formula  symmetry  method  ΔHf [eV per atom]
Mg₄TiPt₅  P4/mmm, tetragonal  PET-OMAD-S (machine-learned potential)  -0.84